1. InAlAsBi (space group P3m1): optB88-vdW B_0 42 GPa
2. wurtzite Si0.5Ge0.5: PBE transverse elastic wave velocity in the polycrystal 3.844 km s⁻¹, Θ_D (elastic) 450.2 K
3. Eu2RuIrGe2 (space group Pmc2_1): PBE+U average volume per atom 20.4 Å³/atom
4. Pb2HfSnO6 (space group P4/mmm): PBE crystallographic density D_x 9.465 g/cm^3, average nearest-neighbor distance 2.237 Å, lattice constant a 5.837 Å, lattice constant c 4.159 Å, average of the 6 shortest interatomic distances from the Sn site 2.067 Å